Computed values

crystal & system & method & remark & largest eigenvalue of the on-site force-constant matrix (all other atoms held fixed) [eV/Å²] & on-site force constant along the intermediate principal axis (all other atoms fixed) [eV/Å²] & smallest eigenvalue of the on-site force-constant matrix with all other atoms held fixed [eV/Å²] \\
\hline
ferroelectric orthorhombic hafnium(IV) oxide & hydrogen–oxygen defect pair (H$_{i}$–O$_{i}$), charge +1, at a 3-fold site of O, C1 symmetry, atom: the defect's O, with 1 O and 3 Hf as neighbours & r2SCAN & the structure may be metastable in r2SCAN & 31.3 & 19.0 & 4.76 \\